DFT results

Formula & Space group & System & Theory & Lattice constant a [Å] & Lattice constant b [Å] & Lattice constant c [Å] & Mean distance from the doped site to its 4 nearest neighbours [Å] & Change in volume per atom [%] \\
\hline
strontium platinum arsenide (SrPt$_{4}$As$_{6}$) & #15 & silicon-on-arsenic substitution (Si$_{\mathrm{As}}$) (site 2 of 3), sublattice concentration 1/24 & r2SCAN meta-GGA & 8.647 & 8.350 & 12.04 & 2.413 & -0.227 \\